First-principles data

Task: estimate the r²SCAN result for Co3Al2Si2 (space group Cmmm).
Answer: net moment 0.1 μB per atom

Q: What does r2SCANh give for MoSb2O6 (space group P-1)?
A: The net moment is 0.0 μB per atom.

Q: What does PBE give for K2PdSe2 (space group Immm)?
A: The net moment is 0.0 μB per atom.

Task: estimate the PBE result for BaSO4 (space group I-42m).
Answer: net moment 0.0 μB per atom

Q: What does HSE06 give for Lu4Al2O9 (space group P2_1/c)?
A: The net moment is 0.0 μB per atom.

Task: estimate the PBE result for U2Pt2AuSi (space group Cmcm).
Answer: net moment 0.7 μB per atom

Task: estimate the r²SCAN result for Ir2HfAl (space group I4/mmm).
Answer: net moment 0.0 μB per atom

Q: What does r²SCAN give for Pb3NbS6 (space group P-31c)?
A: The net moment is 0.0 μB per atom.

Q: What does r²SCAN give for chalcopyrite CdSiAs2?
A: The net moment is 0.0 μB per atom.

Task: estimate the HSE06 result for Li3BeO(PO4) (space group Pna21).
Answer: net moment 0.0 μB per atom

Q: What does r²SCAN give for Tl2Nb2F11 (space group I4/mmm) (remark: the magnetic order is undecided)?
A: The net moment is 0.1 μB per atom.

Q: What does r2SCAN+rVV10 give for Ba2ZnCl6 (space group P21/c)?
A: The net moment is 0.0 μB per atom.

Task: estimate the PBE result for Nb2CP (space group P6_3/mmc).
Answer: net moment 0.0 μB per atom

Q: What does r2SCAN+rVV10 give for Cs2RbCl3 (space group P-3m1)?
A: The net moment is 0.0 μB per atom.

Task: estimate the r²SCAN result for Fe2O2F (space group C2/c).
Answer: net moment 0.0 μB per atom

Q: What does PBE give for CdAuI3 (space group Fddd)?
A: The net moment is 0.0 μB per atom.

Task: estimate the r²SCAN result for La2Si2O7 (space group C2/m).
Answer: net moment 0.0 μB per atom

Q: What does r2SCAN+rVV10 give for CuVO(PO4) (space group Cc)?
A: The net moment is 0.1 μB per atom.

Task: estimate the r2SCAN+rVV10 result for BiCoSe2S (space group Pnma).
Answer: net moment 0.0 μB per atom

Task: estimate the r²SCAN result for Cs2RuRhH6 (space group P-3m1).
Answer: net moment 0.0 μB per atom

Task: estimate the r2SCAN+rVV10 result for 1T-SnSe2 (space group P-3m1).
Answer: net moment 0.0 μB per atom

Task: estimate the r²SCAN result for MgCo2S4 (space group Fd-3m).
Answer: net moment 0.0 μB per atom

Task: estimate the r2SCAN+rVV10 result for La2Sb (space group I4/mmm).
Answer: net moment 0.3 μB per atom

Task: estimate the r2SCANh result for GeAsTe (space group R-3m).
Answer: net moment 0.0 μB per atom